Calculated properties

We ran transition-state theory on PBEsol on an isolated Mg adatom at the A-type step (square microfacet) of Hf(0001) (remark: the same calculation in r2SCAN+rVV10 missed its lab check on barriers) and found that its step-edge diffusion hop rate per path along the lower side of the step at 25 °C is 2.9e+08 s⁻¹, its step-edge diffusion hop rate per path along the lower side of the step at 100 °C is 2e+09 s⁻¹, its step-edge diffusion hop rate per path along the lower side of the step at 250 °C is 1.7e+10 s⁻¹ and its step-edge diffusion hop rate per path along the lower side of the step at 400 °C is 5.8e+10 s⁻¹.
We ran r2SCAN+rVV10 on the band of the C-H stretch of CH bonded to two C and Ru (the lower in wavenumber of 2 such; 3 modes per cell) at the reacting site after the step Ru(chd)(CO)3 → Ru(chd)(CO)2* + CO (chd = 1,3-cyclohexadiene) on hydroxylated α-Al2O3(0001), with 15.3 bridging OH per nm² (1.4 nm² cell) (remark: the product may have lower forms) and found that its average bond length for the stretching mode is 1.089 Å and its Cartesian spring constant between the bonded atoms along the internuclear axis is 31.4 eV/Å².
We ran LAK on r2SCAN geometries on InGaZnO4 (R3m) with [Sc_Zn] = 7.7×10²⁰ cm⁻³ (6.25% of all Zn sites) (crystal with separate Ga and Zn layers, neutral dopants in a periodic supercell, undoped r2SCAN lattice parameters, without SOC) (remark: the same calculation in HSE06 missed its lab check) and found that its BM shift (undoped host, RBA, same electron density n) is 0.979 eV, its m*e,opt of the undoped host in the RBA at matched carrier density is 0.394 mₑ and its unscreened plasmon energy of the undoped host at matched electron density in the rigid-band approximation (RBA) is 1.64 eV.
We ran HISS on N substituting for O in ferroelectric orthorhombic hafnium dioxide (O site in a shell of 3 Hf, mean radius 2.10 Å, charge states +3 and +2 with net moments of 0 μB and 1 μB respectively) (remark: it has rearranged away from the named sites) and found that its ΔQ (+3/+2) is 5.35 amu^½ Å and its maximum atomic displacement between charge states +3 and +2 is 0.64 Å.
When an Al atom (in AlCl2; bonded to 2 Cl, and to 2 O of the surface) of reacted AlCl3 (split into AlCl2 (on Ga and O) and Cl (on Ga)) on clean (010) surface of β-Ga2O3 (θ = 0.73 nm⁻²) is calculated with HSE06 ΔSCF on r2SCAN+rVV10 geometries (remark: not checked against measurements; the surface is metastable, as it has a lower form; other products may be lower), the ΔBE(Al 2p3/2) vs. gas-phase AlCl3 (reference Al bonded to 3 Cl) is -1.82 eV.
When substitutional Ir on the Si site at the Lomer dislocation core in silicon (space group Fd-3m, no. 227) (Burgers vector 1/2⟨110⟩, line along ⟨110⟩, glide plane (001), core structure: 5/7 ring, one defect per 15.4 Å of line) is calculated with r2SCAN (remark: the crystal between the cell's cores is strongly sheared), the Ir nearest-neighbour distance at the dislocation core (q = -1) is 2.24 Å, the net atomic charge of Ir at the dislocation core from Löwdin population analysis, charge state -1 is 0.15 e, the lowest-energy site to core center distance (q = -1) is 4.7 Å and the percentage excess in Voronoi volume, in the pristine core, at its preferred site in charge state -1 is 1.9 %.
We ran LAK ΔSCF on r2SCAN geometries on a Zn atom (with a share of the trapped electrons; neighbours O at 1.98, 2.04 and 2.09 Å; nearest metal Ga at 2.35 Å; 1.25 Å from the defect) at an O vacancy with one H 4.1 Å away (charge -1; as H on metal; the missing O was bonded to 2 Ga and 1 Zn; the metals nearest to the vacant site are Zn at 1.3 Å, Ga at 1.4 Å, Ga at 2.5 Å, Ga at 3.3 Å and Ga at 3.7 Å) in gallium zinc oxide (amorphous, 2 Ga per 1 Zn) (remark: not checked against measurements; a learned potential made the glass; metals trap two of the electrons; includes a lasting rearrangement of the glass; without the cell's charged background, about 0.2 eV higher per unit of positive charge) and found that its zinc 2p core-level binding energy minus its mean value in the film without defects is -0.67 eV.
We ran r2SCAN on Al self-diffusion along the coincidence interface of Al(111) with N-terminated TiN(111) (13:12 lattice match, 16.1° rotation, strains of -1.7% and -1.7% in TiN) (remark: this method missed its lab check; an idealized interface; the clean interface may be only metastable) and found that its VFE of Al is 0.29 eV and its aluminum self-interstitial formation energy is 2.04 eV.